HSEsol run on Ga2AlAs3(100) slab (space group I-4m2), 4.1 Å thick layer finished: electron affinity χ = 3.56 eV